Calculated properties

Compound & Symmetry & System & Theory & Remark & Result \\
\hline
monoclinic ScInN₂ & C2/m & - & DFT-PBEsol & doubtful & hole mass (harmonic mean over directions) 0.708 m_e \\
SnCdO2 & P4mm & - & PBE+D3(BJ) & - & hole mass (harmonic mean over directions) 0.688 m_e \\
orthorhombic Ag₂Bi₂SO₃ & Imm2 & - & r²SCAN+D3(BJ) & - & hole mass (harmonic mean over directions) 0.188 m_e \\
YSc2AlN4 & I4/mmm & +2% uniaxial strain along [100] & LAK & - & hole mass (harmonic mean over directions) 0.413 m_e \\
Mo2Se3Te & Imm2 & -3% biaxial strain in the (010) plane & r²SCAN+rVV10 & - & hole mass (harmonic mean over directions) 0.709 m_e \\
trigonal MgCdZnO₃ & P3m1 & biaxially strained by +2% in the (112̄0) plane, cell otherwise fixed & PBE+D3(BJ) & - & hole mass (harmonic mean over directions) 1.107 m_e \\
LaLuAl2O6 & R32 & +2.4% biaxial strain in the (0001) plane & DFT-PBE & - & hole mass (harmonic mean over directions) 0.922 m_e; energy relative to the unstrained cell 16.00 meV/atom; mean in-plane stress, positive in tension 9.933 GPa \\
monoclinic GaAl₂B₃N₆ & Cm & uniaxially strained by -1.5% along [100] & DFT-PBEsol & - & hole mass (harmonic mean over directions) 0.828 m_e; energy relative to the unstrained cell 2.610 meV/atom; uniaxial stress, positive in tension -6.727 GPa \\